| crystal | space group | system | theory | remark | ΔE_f [eV atom⁻¹] | measured |
|---|---|---|---|---|---|---|
| Ga₃Co₂Mg₂ | C2/m | - | r²SCAN | - | -0.16 | - |
| Cu₇Ni₅ | Cmmm | - | r²SCAN | doubtful | 0.04 | - |
| NiAs-type PtBi | P63/mmc | - | RPA@r2SCAN | - | -0.28 | - |
| Hg2SnS2Te | I4/mmm | - | DFT-LDA | doubtful: it includes the strain energy of another functional's geometry | -0.15 | - |
| Rh₃VCa₂ | R3̄m | - | r²SCAN | doubtful: it includes the strain energy of another functional's geometry | -0.41 | - |
| wolframite-type TaScO₄ | - | - | MACE-MPA-0 (machine-learned potential) | - | -3.37 | - |
| ordered Ca₂NCl₀.₅I₀.₅ | R3̄m | - | SCAN+rVV10 | doubtful: it includes the strain energy of another functional's geometry | -1.69 | - |
| TiPt8 | I4/mmm | - | GGA-PBEsol | - | -0.46 | - |
| ordered MgNi₅As₁.₅P₀.₅ | C2 | - | GGA-PBEsol | - | -0.35 | - |
| Fe5Ni6Sn | C2/m | - | r²SCAN | - | -0.05 | - |
| SnAg₄ | C2/m | - | optB88-vdW | doubtful: it includes the strain energy of another functional's geometry | 0.07 | - |
| ordered Hg₀.₂₅Zn₀.₇₅S | R3m | - | GAM | - | -0.47 | - |
| ordered In₀.₆Ga₀.₄As₀.₆Sb₀.₄ | I4̄m2 | - | WC | doubtful: it includes the strain energy of another functional's geometry | -0.16 | - |
| Nb₃Ta₄ | P6/mmm | - | PET-MAD-S 1.6 (machine-learned potential) | - | 0.12 | - |
| ordered Cs₀.₅Na₂.₅As | Immm | - | MACE-MPA-0 (machine-learned potential) | - | -0.37 | - |
| ordered BeSn₀.₅Ge₀.₅Sb₂ | I4̄ | - | HSE | doubtful: it includes the strain energy of another functional's geometry | -0.02 | - |
| RuW₅Ta₆ | Immm | - | GGA-PBEsol | - | -0.17 | - |
| Mn₅Si₂Al | I4/mmm | - | HSE | doubtful: it relaxed to a cell whose proportions differ from the given one's by over 8% | 0.05 | - |
| InGaMgO4 | R3m | - | RPA@r2SCAN | - | -2.31 | - |
| Ga₇Ge₅ | Cm | - | GGA-PBEsol | - | 0.07 | - |
| InCuSe₂ | Ima2 | atomic ordering with C2 symmetry | HSE | doubtful: it includes the strain energy of another functional's geometry | -0.56 | InCuSe2 (I-42d): formation enthalpy -200 kJ/mol, or -0.52 eV/atom |
| BaSn2Te3 | P-3m1 | P3m1 order with 17% unlike pairs | DFT-LDA | doubtful: it includes the strain energy of another functional's geometry | -0.78 | - |
| CuGaInO₄ | R3m | - | DFT-LDA | doubtful: it includes the strain energy of another functional's geometry | -1.57 | - |
| Sc₅PTe₄ | Immm | - | r²SCAN | - | -1.39 | - |
| Mo3Te2S2 | C2/m | - | r²SCAN | doubtful: it includes the strain energy of another functional's geometry | -0.39 | - |
| Ta4V3W | P4/mmm | - | PET-OMAD-S (machine-learned potential) | - | 0.00 | - |
| MnPt₅ | P4/mmm | - | PET-OMat-S (machine-learned potential) | not the ground state | -0.17 | - |
| MoW₂Si₅C₈ | R3m | - | GGA-PBEsol | - | 0.16 | - |
| AgCuPt₆Fe₂ | Cm | - | GGA-PBEsol | - | -0.09 | - |
| PbSi6C3Ge4 | Imm2 | - | r²SCAN | - | 0.35 | - |
| NiCo₂MoSi₅ | Cm | - | DFT-LDA | doubtful: it includes the strain energy of another functional's geometry | -0.50 | - |
| full-Heusler Fe₂MnSi | - | - | RPA@PBEsol | doubtful: it includes the strain energy of another functional's geometry | -0.26 | - |